DFT results

PBEsol gives orthorhombic Al₄GeSnO₁₀ (Amm2) a static dielectric constant κ of 12.8.
vdW-DF-cx predicts that Sr2SI2 (R-3m) has a compression modulus of 19 GPa.
HSE06 predicts that 4H-Ag (P63/mmc) (+2% biaxial strain in the (0001) plane) has a calculated VBM–CBM gap of 0.00 eV. As measured, unstrained Ag (Fm-3m) has a band gap of 0 eV (a metal, no gap).
HSE06 gives PNO (I212121) a unit-cell parameter a of 4.490 Å, a b-axis length of 4.826 Å, a c-axis length of 7.014 Å, a volumetric mass density of 2.665 g/cm³ and an average distance from each atom to its closest neighbor of 1.565 Å.
PBEsol predicts that rhombohedral Ti₂Nb₃ (R3̄m) (remark: without LO-TO splitting) has a highest Γ-point phonon frequency of 220 cm⁻¹.
LAK predicts that tetragonal BiAlO₂S (P4mm) has an E_f of -1.83 eV/atom.
r2SCAN gives orthorhombic TiIrCu (Cmcm) an E_f of -0.56 eV/atom.
HSE06 predicts that tetragonal aluminum (Al) (I4/mmm) (remark: doubtful) has a mean Fermi velocity ⟨v_F⟩ of 17.87 10⁵ m/s.